Simulation summary

| Compound | Case | Theory | Remark | Result |
|---|---|---|---|---|
| gaseous BMe(OMe)⁻ | singlet, anion of: methoxo(methyl)boron | ωB97X-D3(BJ) | - | centre-to-ligand B–C distance 1.615 Å; d(B–O) 1.399 Å; bond angle ∠(C–B–O) 107 degrees |
| gaseous BMe3(NCMe)⁻ | doublet, anion of: (acetonitrile)trimethylboron | ωB97X-D3(BJ) | - | centre-to-ligand B–C distance 1.642 Å; d(B–N) 1.586 Å; angle C-B-C 111 degrees; smallest C–B–N bond angle 107 degrees; largest C–B–N bond angle 110 degrees |
| intermediate in the gas-phase exchange of ligands between Rh(CH2CHCH2)3 and BH3 to give RhH(CH2CHCH2)2 and BH2CH2CHCH2 | singlet state, after bond formation but before bond cleavage | ωB97X-D3(BJ) | - | r(B–C) for the bond made in the reaction 1.62 Å; MBO of the B–C bond that forms in the reaction 0.98 |
| gaseous BMe(OiPr)⁻ | singlet, anion of: isopropoxo(methyl)boron | ωB97X-D3(BJ) | - | centre-to-ligand B–C distance 1.617 Å; d(B–O) 1.403 Å; bond angle ∠(C–B–O) 107 degrees |
| gaseous [BMeCl2]2 | - | PBE0-D3(BJ) | - | d_B-C (central atom-ligand bond) 1.548 Å; d_B-Cl (central atom-ligand bond) 1.749 Å; intrinsic atomic orbital (IAO) charge of the central B atom 0.24 e; QTAIM charge on the central B 2.04 e; M···M distance (M = central atom) 3.753 Å |
| intermediate in the gas-phase exchange of ligands between Al(CH3)3 and BH3 to give AlH(CH3)2 and BH2CH3 | singlet state, after bond formation but before bond cleavage | ωB97X-D3(BJ) | - | r(B–C) for the bond made in the reaction 1.69 Å; MBO of the B–C bond that forms in the reaction 0.83 |
| gaseous B(CF3)2⁻ | triplet, anion of: bis(trifluoromethyl)boron | ωB97X-D3(BJ) | a ground state's spin is unsure | centre-to-ligand B–C distance 1.578 Å; angle C-B-C 124 degrees |
| gaseous BMe2(NMe2)⁺ | doublet, cation of: (dimethylamino)dimethylborane | ωB97X-D3(BJ) | - | centre-to-ligand B–C distance 1.555 Å; d(B–N) 1.512 Å; angle C-B-C 126 degrees; bond angle ∠(C–B–N) 117 degrees |
| gaseous B(iPr)Cl2⁺ | doublet, cation of: dichloro(isopropyl)borane | ωB97X-D3(BJ) | - | centre-to-ligand B–C distance 1.845 Å; centre-to-ligand B–Cl distance 1.682 Å; smallest C–B–Cl bond angle 111 degrees; largest C–B–Cl bond angle 116 degrees; angle Cl-B-Cl 133 degrees |
| gaseous B(iPr)3 | - | PBE0-D3(BJ) | - | d_B-C (central atom-ligand bond) 1.580 Å; intrinsic atomic orbital (IAO) charge of the central B atom 0.37 e; QTAIM charge on the central B 1.96 e |
| post-reaction complex of the ligand exchange Ti(CH3)Cl3 + BH3 → TiHCl3 + BH2CH3 in the gas phase | 2S+1 = 1 | ωB97X-D3(BJ) | - | r(B–C) for the bond made in the reaction 1.57 Å; MBO of the B–C bond that forms in the reaction 1.23 |
| BCl3 + Zn(C2H5)2 → BCl2CH2CH3 + Zn(C2H5)Cl (gas-phase ligand exchange) | - | ωB97X-D3(BJ) | - | newly formed B–C bond distance in product 1 1.56 Å; first-product Mayer bond order for the newly created B–C bond 1.15; q_Hirshfeld(B) in product 1 0.18 e; length of the newly formed Zn–Cl bond in the second product 2.11 Å; MBO(Zn–Cl) for the new bond in the second product 1.02; net charge on Zn in the second product from Hirshfeld population analysis 0.50 e |